the reaction SiH3Cl* → SiH3* + Cl* on Co/Si-terminated CoSi(100) precovered with 1.9 (Cp) per nm², 1.56 nm² cell by harmonic transition-state theory on RPBE//rev-vdW-DF2 (remark: the barrier may be too high, as the path starts above the reactants' lowest state) → log10 of the site-normalized backward rate constant in s⁻¹ at unit coverages, 300 °C 6.8, log10 γ (reaction probability per gas-phase collision with the surface, no blocking by the layer, 300 °C) -3.1
a bilayer of HfSSe (S-Hf-Se from the bottom) on HfSe2 midway between AbC AbC and AbC BcA stacking, sites lettered from the bottom, anions in capitals, strained to a common lattice by HSE06-D3(BJ) on r2SCAN+rVV10 geometries (remark: not checked against measurements; sensitive to the layer spacing, which this method didn't relax) → energy difference ΔE from the AbC AbC configuration 37.59 meV per unit cell
monoclinic HfO2 in P21/c, Ca on Hf's site next to a vacancy of O, on the O site with 3 Hf neighbours at a mean 2.08 Å, net spin 0 μB at charge 0 and 1 μB at charge -1, in a metastable form at charge -1 by DD-r2SCAN → E(0/-1) - E_VBM 4.78 eV, E_CBM - E(0/-1) 1.80 eV
N vacancy close to the Si3N4/Al0.25Ga0.75N interface for the two polar orientations of Al0.25Ga0.75N, 1.4 Å into the amorphous Si3N4 from interface 2, the N face, (000-1), of Al0.25Ga0.75N against Si3N4, total charge +1, reaction: the N vacancy + H2 → 2 H on its cations by r2SCAN + harmonic transition-state theory (remark: one path at one site in one model; the bonds that change differ from those named; the reactants have a lower arrangement; only H's modes are counted; no tunnelling; not checked against measurements) → forward kinetic isotope effect, k_H/k_D, at 125 °C 1.9, forward kinetic isotope effect, k_H/k_D, at 400 °C 1.8
stepped Ru(10-15) with one Ru atom at a depth of 3.9 Å replaced by Pd by rev-vdW-DF2 → vertical position of Pd above the clean surface's outermost atoms -3.87 Å, off-centre displacement of the palladium atom 0.01 Å, closest palladium–ruthenium contact distance 2.67 Å, AIM atomic charge q_Pd -0.26 e, Δr_max (host atoms) 0.06 Å
(Si, Ti)-codoped t-HfO2 (P42/nmc) with dopants on 6.25% and 6.25% of cation sites, respectively, fully relaxed, single Hf28Si2Ti2O64 SQS by r2SCAN+rVV10 (remark: not checked against measurements; the tetragonal cell is distorted, and is tetragonal only on average) → shortest pseudocubic lattice parameter 5.004 Å, median of the three pseudocubic lattice parameters 5.016 Å, longest pseudocubic lattice parameter 5.226 Å
AlSb in F-43m, Al primary knock-on atom (PKA), PKA bonded to 4 Sb, 144-atom supercell, T = 0 K, recoil about 3° off [110] and 38° from the direction to a bonded neighbor, impact parameter 0.2 Å with the Al atom 4.4 Å ahead by r2SCAN molecular dynamics (remark: not checked against measurements; the damage lies in a narrow window, as a stronger kick left none) → displacement threshold T_d for residual damage of any type 11.4 eV, E_d (Frenkel defect, not necessarily of the primary knock-on atom) 23.7 eV
β-Si3N4(0001) (θ_F = 6.0 nm⁻², θ_NH = 6.0 nm⁻²), ligand transfer F* + SOCl2 → Cl* + SOFCl, which hands Cl to a top Si atom (originally bonded to 3 N and 1 F), 1.50 nm² surface cell by ωB97M-V//r2SCAN+rVV10 with a CCSD(T) cluster correction (remark: r2SCAN+rVV10 missed its lab check on barriers; a lower path may exist) → activation energy from the adsorbed state 3.08 eV, ΔE_TS (relative to the separated reactants) 2.57 eV, E_TS − E_products(ads) 2.30 eV, effective activation energy E_a,eff (largest uphill climb from any state to a later one, desorption included) 3.08 eV
reaction Ti(NH2)Cp2* → Ti(NH2)(Cp)* + (Cp)* on N/Ti-terminated TiN(100) by harmonic transition-state theory on RPBE//rev-vdW-DF2 → log10 k_f(200 °C) in s⁻¹ 12.8, log10 k_f(300 °C) in s⁻¹ 12.9, log10 k_f(400 °C) in s⁻¹ 13.0, log10 of the site-normalized backward rate constant in s⁻¹ at unit coverages, 300 °C 9.5
Nb_Rh in Rh(111) (site depth 4.3 Å) by RPBE on rescaled rev-vdW-DF2 geometries (remark: the same calculation in rev-vdW-DF2 missed its lab check on pure metals) → substitutional energy of Nb at the Rh site (μ_Nb and μ_Rh from the pure solids) -1.85 eV
Al(N(CH3)2)2F adsorbed on Al/Ru-terminated RuAl(110) by r2SCAN+rVV10//rev-vdW-DF2 (remark: the same calculation in rev-vdW-DF2 missed its lab check; the slab's lower magnetic state isn't used) → surface binding energy of the adsorbate, E_b (negative if bound) -3.26 eV, ΔE_f (vs. Al(s), CH4(g), NH3(g), HF(g), H2(g)) -0.81 eV
C in Fd-3m, Ge–B defect pair (Ge_C–B_C), energetically preferred configuration in each charge state by HSE06 hybrid DFT (remark: the pair may not be bound) → E(0/-1) - E_VBM 1.59 eV, pressure coefficient of the (0/-1) charge transition level with respect to the valence band edge 2 meV/GPa, pressure coefficient of E_C − ε(0/-1) 3 meV/GPa
cubic O3Y2, Zn incorporated on the Y sublattice, charge 0, spin 1/2, on the Y site with 6 O at a mean 2.28 Å, about C1 symmetry, nucleus: O with 3 Y at 2.26 to 2.37 Å, with the most spin by PBEsol on HSE06 geometries (remark: a lower, rearranged state exists) → isotropic hyperfine interaction with the oxygen-17 nucleus -21.3 MHz, anisotropic part b of the ¹⁷O hyperfine interaction (A∥ = a_iso + 2b) -85.0 MHz, oxygen-17 quadrupole coupling constant (QCC) -9.87 MHz, Voronoi atomic spin population ρ 0.584 electrons
a-SiOCN (11 at.% H, Si40O40N18C10H14 supercell), reaction Si-O + H2S → Si-SH + H-O of one molecule with one Si-O bond, for cleavage of one typical 1.61 Å bond between the Si under attack (bound to 2 O, 1 N, 1 C) and the departing O (bound to 2 Si, bond angle 152°) by r2SCAN+rVV10 (remark: not checked against measurements; the glass is a bond-switching model) → encounter complex energy relative to the infinitely separated molecule and glass 0.43 eV
F-for-S substitution in suspended single-layer penta-PdS2 by dielectric-dependent range-separated hybrid r2SCAN → most stable charge state for E_F at midgap 0.00 e, highest accessible stable charge state q 0.00 e, minimum stable charge state -1 e
homogeneous gas-phase protolytic reaction between SiH2F2 and H2 producing SiH3F and HF by CCSD(T)//ωB97X-D3(BJ) (remark: the same calculation in ωB97M-V missed its lab check on activation energies) → activation enthalpy ΔH‡ at 298 K for the singlet pathway from isolated reactants 256.3 kJ/mol
near-interfacial V_O in an amorphous HfO2/SiO2 bilayer, both layers amorphous, 2.0 Å into the a-HfO2 from interface 1 by HSE06 hybrid DFT (remark: one site in one model; the glass itself may hold the carrier; this method missed its lab check) → Fermi level above the amorphous HfO2 VBM at which charge states 0 and -1 have equal formation energy 4.68 eV, Fermi level above the amorphous HfO2 VBM at which charge states -1 and -2 have equal formation energy 4.80 eV
amorphous In-Ga-Zn oxide (In:Ga:Zn = 4:1:1), O atom (bonded to 3 In and 1 Zn; 3.33 Å from the defect) at an O vacancy with one H 3.5 Å away (charge -1; as H on metal; the missing O was bonded to 2 In and 1 Ga; the metals nearest to the vacant site are In at 1.7 Å, In at 1.8 Å, In at 2.1 Å, In at 3.0 Å and In at 3.6 Å) by r2SCAN meta-GGA (remark: not checked against measurements; a learned potential made the glass; it may ionize in a larger cell; metals trap two of the electrons, and in HSE06 such forms are almost never as stable as charge +1; without the cell's charged background, about 0.2 eV higher per unit of positive charge; with the core hole its sign may differ) → O 1s binding energy shift in the initial-state approximation, relative to the O mean in the pristine film -0.15 eV, initial-state O 1s core-level binding energy shift relative to the same atom in the defect-free structure -0.06 eV
non-crystalline Hf2Si2O5N2, reaction Hf-O + HBr → Hf-Br + H-O of one molecule with one Hf-O bond, one typical 2.27 Å Hf–O bond, bonded neighbours: 5 O and 2 N for the target Hf, 3 Hf for the outgoing O, whose back-bonds lie at 101° and 106° to the bond by r2SCAN+rVV10 (remark: a learned potential made the glass) → calculated band gap at Γ of the host cell before the molecule is added 3.65 eV
bare (001) surface of C54-TiSi2, surface Ti atom (bonded to 8 Si, and to O of the adsorbate; 0.2 Å above the adsorbate-free surface's top heavy atom) beside intact adsorbed MoOCl4, 0.64 nm⁻² coverage by PBEsol ΔSCF on r2SCAN+rVV10 geometries (remark: its lab check passed, but had no case like this; the thin slab distorts; the surface is metastable, as it has a lower form; partly dissociated, with a bond stretched by over 18%; at best metastable, as a reacted form is lower) → Ti 2p3/2 chemical shift referenced to the substrate's own Ti 2p3/2 line 0.77 eV
N3Nb4 in I4/mmm, Mo incorporated on the Nb sublattice, lowest-energy inequivalent site, rich limits bounded by the elemental phases or spontaneous vacancy formation, competing compounds not considered by r2SCAN meta-GGA (remark: not checked against measurements) → heat of solution of bulk molybdenum at the Nb-rich limit 1.08 eV, heat of solution of bulk molybdenum at the N-rich limit -0.55 eV
2H-AlN, H–Hf defect pair (H_i–Hf_Al), charge +1, spin 1/2, about Cs symmetry, nucleus: Al with 4 N at 1.88 to 1.90 Å, 3.63 Å from the atom with the most spin by r2SCAN on HSE06 geometries (remark: this charge is never the stable one) → Voronoi atomic spin population ρ 0.004 electrons
regular Si-N bond near the interface of nitrided SiO2 on the polar faces of 4H-SiC, 1.6 Å into the amorphous SiO2 from interface 1, the Si face, (0001), of 4H-SiC against nitrided SiO2, total charge 0, reaction: Si-N + HF → Si-F + H-N by r2SCAN+rVV10 (remark: one path at one site in one model; may include a change elsewhere in the stack; not checked against measurements) → activation energy of the forward reaction 1.20 eV, E_a,rev 1.30 eV, reaction energy -0.09 eV
an extra F atom in amorphous W4N, in one cell, at the highest saddle of the easiest endless path, with nearby atoms W 2.03, W 2.05, W 2.38 Å away, without zero-point energy by r2SCAN meta-GGA (remark: not checked against measurements; the glass itself settled at a site, which makes this unsure; a most stable site has a host atom moved to another place, and a lower one may have been missed; for H in metallic glasses such barriers are mostly above the measured ones; a learned potential made the glass) → diffusion activation energy 2.27 eV
CH3CH(CH3)NCHCNC(CH3)CH3 on the Co/Si-terminated (110) surface of CoSi2 by optB88-vdW//rev-vdW-DF2 (remark: the same calculation in rev-vdW-DF2 missed its lab check) → ΔE_form with CH4, NH3 and H2 gases as the energy reference 6.19 eV
amorphous In-Ga-O with In:Ga = 1:1, Ga atom (bonded to 4 O; 3.28 Å from the defect) at interstitial H (charge -1; as H on metal; nearest metals Ga at 1.7 Å, In at 1.8 Å, Ga at 2.7 Å, In at 3.1 Å and Ga at 3.3 Å) by r2SCAN meta-GGA (remark: such values missed their lab check; a learned potential made the glass; usually not the lowest form at this charge; includes a lasting rearrangement of the glass) → ⁷¹Ga quadrupole coupling constant (C_Q) -13.6 MHz, quadrupolar asymmetry parameter η_Q 0.32
zero-bias MIM junction of FE ZrO2(111) (Pca2_1) with Ru(0001) on both sides, single-domain film of 8 cation planes, atomically sharp contacts to hcp ruthenium strained to match it, polarization with respect to the cubic fluorite phase by r2SCAN+rVV10 (remark: this method missed its lab check; includes any change in the interface's bonding) → change in electron barrier height on polarisation reversal (pointing away from the electrode minus towards it) -0.26 eV, eff. screening length -0.033 Å
single Bi atom adsorbed at the B step edge (triangular microfacet) of Cu(111) by RPBE → step-foot site energy referenced to the terrace -0.526 eV
4H-SiC in P63mc, Hg on Si's site, 4H polytype, charge +1, spin 3/2, on the hexagonal site of Si, about C3v symmetry, nucleus: C with 3 Si at 1.86 Å and 1 Hg at 2.19 Å, with the most spin, mean of 4 alike by r2SCAN on HSE06 geometries → Voronoi atomic spin population ρ 0.420 electrons
diamond cubic Si in Fd-3m, Bi on Si's site next to a vacancy of Si, charge 0, spin 1/2, about Cs symmetry, nucleus: Si with 3 Si at 2.34 to 2.35 Å, 3.85 Å from the atom with the most spin by DD-PBE0 on HSE06 geometries (remark: the ground state is unsure; may be spin-contaminated) → Voronoi atomic spin population ρ -0.298 electrons
C at the coherent interface of Cu(111) with two sheets of h-BN, one solute atom per 0.66 nm², matched at 1:1 surface cells, rotated by 0°, BN strained by 0.7% and 0.7% by RPBE+D4 (remark: the same calculation in r2SCAN missed its lab check; an idealized interface, with no sites tried inside the BN; includes a transfer of charge that parted faces wouldn't have) → Δ(2γ_int) per solute atom in the Rice-Wang model, solute on the BN fracture surface (negative = embrittling) 4.02 eV
NZr in Fm-3m, Cd diffusing by the vacancy mechanism, N-substitutional, in a pair with V_N, rich limits at Δμ_i = 0 or zero vacancy formation energy, whichever is reached first, without other compounds by PBEsol on r2SCAN geometries (remark: the same calculation in r2SCAN missed its lab check; diffusion in real samples may be far faster) → activation energy of diffusion with equilibrium vacancies, Zr-rich 3.36 eV, activation energy of diffusion with equilibrium vacancies, N-rich 6.33 eV